First-principles data

crystal & symmetry & system & functional & remark & result \\
\hline
Mg₈SeTe₇ & P3m1, #156 & - & PBEsol & - & effective mass of electrons 0.23 m₀ \\
BaSrPt₂Ga₂Sn₄ & Amm2, #38 & - & AM05 & - & average DOS within approximately ±0.4 eV of the Fermi level 0.348 states/eV per atom; energy of mixing ΔE_mix (reference states: BaPtGaSn₂ and SrPtGaSn₂, both in space group I4mm) 0.764 meV/atom \\
HgMgSe₂ & Pmc2₁, #26 & - & HSE06 & - & unit-cell edge length a 4.308 Å; b-axis lattice constant 7.390 Å; cell parameter along the c axis 7.005 Å; ρ_calc 5.701 g/cm3; avg. NN distance rNN 2.603 Å; shortest Hg–neighbor distance in the first coordination shell 2.671 Å \\
CaAuP & P6₃/mmc, #194 & - & r2SCAN & - & heat of formation -1.01 eV per atom \\
La₆BiS₁₂ & R3̄, #148 & - & PBEsol & - & V/N 26.6 Å3/atom \\
VGaF₆ & R3̄, #148 & biaxially strained by +2.25% in the (0001) plane & PBEsol+U+SOC & - & highest spin moment of any atom 1.884 μB; max. abs. orbital moment on a single atom 0.047 μB \\
In₅AlP₄As₂ & P3m1, #156 & biaxially strained by +2.4% in the (0001) plane & HSE06 & - & calculated energy gap 1.14 eV \\
Ba₂LuSbO₆ & R3̄m, #166 & at the lattice parameters of Ba₂LuBiO₆ & PBEsol & - & ε(0) 33.7 \\
LaPd₂Ga & R3̄m, #166 & - & MACE-MPA-0 (machine-learned potential) & without LO-TO splitting & ω_max(Γ) 188 cm^-1 \\
SrAg₂Al₃ & P6/mmm, #191 & - & MS-PBEl & - & V/N 20.4 Å3/atom \\
LaCo₂SnSi & I4mm, #107 & - & PBEsol & - & lowest ω_opt(Γ) (< 0 if imaginary) 126.5 cm^-1 \\
CaClI & C2/m & -1.5% uniaxial strain along [001] & evGW0@r2SCAN & - & calculated energy gap 7.01 eV \\
VNiAs & P6̄2m, #189 & - & MACE-MPA-0 (machine-learned potential) & - & Hill shear modulus 77.35 GPa; Young's modulus (Voigt–Reuss–Hill average) 201.0 GPa; second-order elastic constant C11 263.5 GPa; second-order elastic constant C12 115.2 GPa; second-order elastic constant C13 121.8 GPa; second-order elastic constant C33 255.6 GPa \\
W4C3 & I4/mmm & - & r2SCAN+D3(BJ) & - & average DOS within approximately ±0.2 eV of the Fermi level 0.364 states/eV per atom \\
Al3GaC2O2 & Fmm2 & +1.6% uniaxial strain along [010], other dimensions held & PBEsol & doubtful & average electronic part of the relative permittivity 5.892; orientationally averaged refractive index in the long-wavelength limit 2.427 \\
CsRbLi₂Te₂ & P4mm, #99 & - & PBEsol & - & orientationally averaged refractive index in the long-wavelength limit 2.174; birefringence (ne − no) -0.102 \\
Ag₄S₅O & C2, #5 & - & PBEsol & - & calculated energy gap 0.00 eV \\
Mg₃Hg₂Se₅ & I4̄m2, #119 & - & r2SCAN & - & lowest ω_opt(Γ) (< 0 if imaginary) 16.34 cm^-1 \\
Mg₂Hg₃STe₄ & R3m, #160 & - & HSE06 & - & calculated energy gap 0.33 eV \\
InAl₄P₄As & R3m, #160 & uniaxial strain ε = -2% along [11̄00] & r2SCAN & - & strain energy per atom 3.369 meV/atom; longitudinal stress in uniaxial tension (+) or compression (−) -2.432 GPa \\
CuAu-I ordered InGaAs₂ & P4̄m2, #115 & uniaxial strain ε = +3% along [001] & r2SCAN & - & unit-cell edge length a 4.115 Å; cell parameter along the c axis 6.096 Å; ρ_calc 5.379 g/cm3; avg. NN distance rNN 2.527 Å; shortest In–neighbor distance in the first coordination shell 2.633 Å; distance from In to its farthest first-shell neighbor 2.633 Å \\
AlB2-type ScZn₂ & - & - & SevenNet-0 (machine-learned potential) & - & elastic Debye temperature θD 273.3 K \\
In₄AlSb₅ & I4̄m2, #119 & - & HISS & - & calculated direct gap Eg,dir 1.070 eV \\
CsAgOsO4 & I-4 & - & r2SCAN & doubtful & average electronic part of the relative permittivity 3.514; orientationally averaged refractive index in the long-wavelength limit 1.875 \\